DFT results

r2SCAN meta-GGA gives CrPd5Au2 (I4/mmm) a formation energy from the elements of -0.12 eV atom⁻¹.
r2SCAN meta-GGA gives LaY5Au4 (P4/mmm, #123) a formation energy from the elements of -0.72 eV atom⁻¹.
r2SCAN meta-GGA predicts that Er2CF2 (P-3m1, #164) has a formation energy from the elements of -2.77 eV atom⁻¹.
r2SCAN meta-GGA predicts that Co7Ge4 (P-6m2) has a formation energy from the elements of 0.04 eV atom⁻¹.
r2SCAN meta-GGA predicts that Ta6Si5 (Ibam, #72) has a formation energy from the elements of -0.52 eV atom⁻¹.
r²SCAN+rVV10 predicts that RbLiTiTe3 (P21/m, #11) has a formation energy from the elements of -1.03 eV atom⁻¹.
r2SCAN meta-GGA gives RbBF4 (Cmcm, #63) a formation energy from the elements of -3.23 eV atom⁻¹. When RbBF4 (Pnma) is measured, the formation enthalpy is -1880 kJ/mol, or -3.247 eV/atom.
r2SCAN meta-GGA gives CaY2CSb (P4/mmm, #123) a formation energy from the elements of -0.75 eV atom⁻¹.